Task: estimate the r2SCAN result for V$_{3}$C$_{2}$P in P6$_{3}$/mmc.
Answer: states at the Fermi level per eV per atom of its element (V 3d) 1.18, states at the Fermi level per eV per atom of its element (C 2p) 0.12 and states at the Fermi level per eV per atom of its element (P 3p) 0.13

Q: What does r2SCAN give for LaNiZn$_{3}$ in Cmcm?
A: The permittivity at 633 nm (ε1) is -6.4 and the permittivity at 633 nm (ε2) is 18.

Task: estimate the r2SCAN shifted to the HSE06 gap with spin–orbit coupling result for Ra$_{2}$Ca$_{2}$Bi$_{2}$O in I4/mmm.
Answer: refractive index at long wavelengths 3.22, electronic permittivity 10.4, refractive index at 589 nm 3.62, birefringence at long wavelengths 0.476, birefringence at 589 nm 0.409 and onset of direct absorption at 1 per μm 0.35 eV

Task: estimate the r2SCAN result for Y6IrSi2 in P-62m.
Answer: magnetisation 0.078 T and spin polarisation at Fermi level 72 %